Calculated properties

* rutile titanium(IV) oxide [P4₂/mnm, tetragonal], Mg-on-Ti substitution complexed with a Mg-on-Ti substitution, charge -1, spin 1/2, about C1 symmetry, nucleus: O with 3 Ti at 1.91 to 2.05 Å, 2.94 Å from the atom with the most spin: HSE06 (remark: this charge is never the stable one) ¹⁷O A-tensor eigenvalue of smallest magnitude 0.93 MHz, intermediate-magnitude principal value of the ¹⁷O hyperfine tensor 1.06 MHz, oxygen-17 hyperfine interaction tensor eigenvalue farthest from zero -12.4 MHz, core correction A1c to the ¹⁷O Fermi-contact hyperfine coupling 3.57 MHz